Computed values

With PET-OMat-S (machine-learned potential), we obtain for Ni2PdCd4 (I4/mmm) (remark: doubtful: the cell and its end members may not have kept one structure) a mixing energy relative to Pd3Cd4 and Ni3Cd4 in the Immm structure of 3.040 meV/atom.